Simulation summary

Zn8S6TeSe (Pm, monoclinic); WC (remark: doubtful: it includes the strain energy of another functional's geometry); heat of formation -0.77 eV atom⁻¹
Mg4Hg4S7Se (P3m1, trigonal); DFT (PBEsol); heat of formation -0.76 eV atom⁻¹
W2RuCo2Si4 (P3m1, trigonal); hybrid DFT (HSE06); heat of formation -0.15 eV atom⁻¹
BaAuSn (P63/mmc, hexagonal); DFT-LDA; heat of formation -0.71 eV atom⁻¹